{"formula": "Sn2Ge4Te7", "sg": "R-3m", "xc": "r²SCAN+rVV10", "Fermi-level density of states g(EF) in the presence of SOC [per eV per atom]": 0.37}
{"formula": "BeS", "sg": "P42/mnm", "xc": "r2SCAN meta-GGA", "magnitude of CQ(S) [MHz]": 3.49, "S NQR frequency ν_NQR (highest line) [MHz]": 1.87}
{"formula": "RhPt2Bi4", "sg": "C2/m", "xc": "r2SCAN meta-GGA", "real relative permittivity (n² − k²) at 633 nm": -7.3, "imaginary relative permittivity (2nk) at 633 nm": 20}
{"formula": "RbSbSiS4", "sg": "P21/m", "xc": "r²SCAN+rVV10 shifted to the HSE06 gap", "RI at 589 nm (5° from the c axis)": 2.48, "refractive index nb at 589 nm": 2.61, "refractive index at 589 nm nearly normal to the bc plane": 2.62}